| Crystal | Space group | Case | Theory | Remark | ΔE_rxn per atom removed (overall reaction) [eV] |
|---|---|---|---|---|---|
| amorphous HfO2 with 6.7 F per nm² | - | reaction Hf* + 4 F* + 4 Al(CH3)3(g) → Hf vacancy + Hf(CH3)4(g) + 4 AlF(CH3)2(g) at a top Hf atom (originally bonded to 5 F and 1 O), 1.19 nm² cell | RPBE//r2SCAN+rVV10 | r2SCAN+rVV10 missed its lab check on which materials etch; one patch of a glass that a learned potential made; the surface is metastable, as it has a lower form | 2.84 |
| amorphous Al2O3 with 7.2 F per nm² | - | reaction Al* + 3 F* + 3 SiH4(g) → Al vacancy + AlH3(g) + 3 SiH3F(g) at a top Al atom (originally bonded to 2 O and 2 F), 1.11 nm² cell | HSE06-D3(BJ)//r2SCAN+rVV10 | r2SCAN+rVV10 missed its lab check on which materials etch; one patch of a glass that a learned potential made; the surface is metastable, as it has a lower form | 5.03 |
| fivefold-coordinated site on the α-AlF3 (01-12) surface | - | reaction Al* + 3 F* + Hacnac(g) → Al vacancy + AlF2(acnac)(g) + HF(g) (acnac = 4-iminopent-2-en-2-olate) at a top Al atom (originally bonded to 5 F), 1.92 nm² surface cell | RPBE//r2SCAN+rVV10 | r2SCAN+rVV10 missed its lab check on which materials etch | 2.45 |
| (100)-oriented HfF4 surface | - | reaction Hf* + 4 F* + 2 Si(CH3)3(OCH3)(g) → Hf vacancy + HfF2(OCH3)2(g) + 2 SiF(CH3)3(g) at a top Hf atom (originally bonded to 6 F), 1.52 nm² surface cell | rev-vdW-DF2//r2SCAN+rVV10 | r2SCAN+rVV10 missed its lab check on which materials etch | 2.44 |
| bulk solid In2O3 | Ia-3 | etch reaction 1/2 In2O3(s) + 3 HCl(g) + 2 THF(g) → InCl3(THF)2(g) + 1.5 H2O(g) | r2SCAN+rVV10 | - | -2.08 |
| hexacoordinate site on the (01-12) face of GaF3 | - | reaction Ga* + 3 F* + SiCl4(g) → Ga vacancy + GaF2Cl(g) + SiFCl3(g) at a top Ga atom (originally bonded to 6 F), 2.01 nm² surface cell | rev-vdW-DF2//r2SCAN+rVV10 | r2SCAN+rVV10 missed its lab check on which materials etch | 2.74 |
| ZrF4 (β polymorph), (-111) surface | - | reaction Zr* + 4 F* + 3 Al(CH3)3(g) → Zr vacancy + ZrF(CH3)3(g) + 3 AlF(CH3)2(g) at a top Zr atom (originally bonded to 6 F), 1.80 nm² surface cell | RPBE//r2SCAN+rVV10 | r2SCAN+rVV10 missed its lab check on which materials etch | 1.59 |
| amorphous HfF4 | - | reaction Hf* + 4 F* + 3 C2H6(g) → Hf vacancy + HfF(C2H5)3(g) + 3 HF(g) at a top Hf atom (originally bonded to 6 F), 1.39 nm² cell | ωB97M-V//r2SCAN+rVV10 | r2SCAN+rVV10 missed its lab check on which materials etch; one site of one small amorphous model | 10.37 |
| bulk solid InF3 | R-3c | etch reaction InF3(s) + Hacac(g) → InF2(acac)(g) + HF(g) | HSE06-D3(BJ)//r2SCAN+rVV10 | only r2SCAN+rVV10 has a lab check's verdict | 2.38 |
| fluorine-passivated wurtzite ZnO(10-10) with 11.9 fluorine atoms per nm² | - | reaction Zn* + 2 F* + DME(g) → Zn vacancy + ZnF2(DME)(g) (DME = 1,2-dimethoxyethane) at a top Zn atom (originally bonded to 4 F and 1 O), 1.34 nm² surface cell | r2SCAN+rVV10 | not checked against measurements; the surface is metastable, as it has a lower form | 1.54 |
| bulk solid CoCl2 | R-3m | etch reaction CoCl2(s) + TMEDA(g) → CoCl2(TMEDA)(g) (TMEDA = tetramethylethylenediamine) | RPBE//r2SCAN+rVV10 | only r2SCAN+rVV10 has a lab check's verdict | -0.65 |
| F-covered monoclinic ZrO2(-111), 18.0 F atoms/nm² | - | reaction Zr* + 4 F* + 4 SiCl4(g) → Zr vacancy + ZrCl4(g) + 4 SiFCl3(g) at a top Zr atom (originally bonded to already come out onto the surface, 6.4 Å from its site, and has 6 F), rebuilt surface geometry, in-plane cell area 1.33 nm² | ωB97M-V//r2SCAN+rVV10 | r2SCAN+rVV10 missed its lab check on which materials etch; the surface has many rebuilt forms, and lower ones may exist; the surface is metastable, as it has a lower form | 1.32 |
| bulk solid LaF3 | P-3c1 | etch reaction LaF3(s) + CH3CN(g) → LaF3(CH3CN)(g) | ωB97M-V//r2SCAN+rVV10 | only r2SCAN+rVV10 has a lab check's verdict | 3.81 |
| surface-fluorinated β-Ga2O3(010), 11.6 F nm⁻² | - | reaction Ga* + 3 F* + SiI4(g) → Ga vacancy + GaF2I(g) + SiFI3(g) at a top Ga atom (originally bonded to 3 F and 2 O), 1.37 nm² surface cell | r2SCAN+rVV10 | this method missed its lab check on which materials etch; the surface is metastable, as it has a lower form | 3.75 |
| bulk solid NiCl2 | R-3m | etch reaction NiCl2(s) + 2 Hacac(g) → Ni(acac)2(g) + 2 HCl(g) | HSE06-D3(BJ)//r2SCAN+rVV10 | only r2SCAN+rVV10 has a lab check's verdict; another spin state is close in energy | 2.26 |